Al$_{4}$Ni$_{3}$Tc$_{7}$V$_{7}$B$_{14}$ [Amm2], (111) slab, without spin polarization
functional: DFT-r2SCAN
surface energy: 2.47 J/m2

BaTeO$_{3}$ [P2$_{1}$/m]
functional: DFT-HSE06
net moment: 0.00 μB/atom

cobalt tin oxide (CoSnO$_{4}$) [Pbcn]
functional: r2SCAN+U+rVV10
largest atomic moment: 0.91 μB
magnetisation: 0.00 T
lead of parallel spins over the best other order: -5 meV per magnetic atom

Bi$_{2}$SO$_{5}$ [C2]
functional: r2SCAN+rVV10
density: 7.74 g/cm³
energy above competing phases: 26 meV/atom
cohesive energy: 4.26 eV/atom

ScSiO$_{3}$ [C2/m]
functional: DFT-r2SCAN
volume: 11.8 Å³/atom

Cu-Au-Ga-Al compound CuAuGa$_{2}$Al$_{2}$ [P4mm]
functional: DFT-r2SCAN
remark: with spin-orbit coupling
energy above competing phases: 44 meV/atom

Mn2HgGa [P4/mmm], (103) surface
functional: DFT-r2SCAN
work function: 4.29 eV

thallium indium aluminum selenide (TlIn$_{3}$Al$_{4}$Se$_{8}$) [P$\bar{1}$]
functional: r2SCAN+rVV10
density: 5.25 g/cm³
energy above competing phases: 16 meV/atom
cohesive energy: 3.76 eV/atom
states at Fermi level: 0.07 per eV per atom

SiB$_{2}$O$_{5}$ [P3$_{1}$21]
functional: derived from the RPA on the volume (on r2SCAN's orbitals)
density by the RPA: 2.43 g/cm³

Sc-Cr-Zn compound ScCr$_{2}$Zn [C2]
functional: DFT-r2SCAN
largest atomic moment: 3.24 μB
magnetisation: 0.00 T
size of the spin polarisation at Fermi level: 0.00 %
lead of parallel spins over the best other order: -503 meV per magnetic atom

BeB$_{2}$O$_{4}$ [I4cm]
functional: DFT-HSE06
calculated least direct gap: 7.31 eV

SrCO$_{3}$ [Cmcm]
functional: DFT-r2SCAN
density: 2.86 g/cm³
energy above competing phases: 138 meV/atom
cohesive energy: 5.91 eV/atom
experimental value: SrCO3 (Pnma): density 3.7 g/cm³ (288 to 298 K)

TaAgSb$_{2}$Te$_{6}$ [P$\bar{1}$]
functional: r2SCAN+rVV10
energy of formation: -0.18 eV/atom

platinum chromium oxide (Pt$_{2}$CrO$_{7}$) [P2$_{1}$/c]
functional: r2SCAN+rVV10
remark: the magnetic order is undecided
net moment: 0.10 μB/atom

spinel V$_{2}$CuS$_{4}$
functional: r2SCAN+rVV10
largest atomic moment: 1.46 μB
magnetisation: 0.30 T
size of the spin polarisation at Fermi level: 99 %
lead of parallel spins over the best other order: 10 meV per magnetic atom

InGeRuO$_{6}$ [P312]
functional: DFT-r2SCAN
gain of a spin spiral over the lowest collinear order: 4.2 meV per magnetic atom
twist of the spin spiral: 611 ° per nm
period of the spin spiral: 6 Å

Sb$_{2}$Se$_{2}$S [R$\bar{3}$m]
functional: r2SCAN+rVV10
net moment: 0.00 μB/atom

lithium calcium phosphide (LiCaP) [P6$_{3}$/mmc]
functional: DFT-r2SCAN
calculated band gap: 1.53 eV

Cu2As [Fm-3m]
functional: r2SCAN+rVV10
net moment: 0.00 μB/atom

CuAlO3 [Fddd]
functional: r2SCAN+U
net moment: 0.00 μB/atom

Fe-Ir-Pd-Pt compound Fe$_{6}$IrPd$_{4}$Pt [P4/mmm]
functional: DFT-r2SCAN
calculated band gap: 0.00 eV

Zn3NiS5 [Pmn21]
functional: r2SCAN+rVV10
calculated band gap: 0.42 eV

V10Si3O16 [R-3m]
functional: r2SCAN+U
energy of formation: -2.46 eV/atom

C21N [P-1]
functional: r2SCAN+rVV10
shear modulus: 122 GPa
Young's modulus: 293 GPa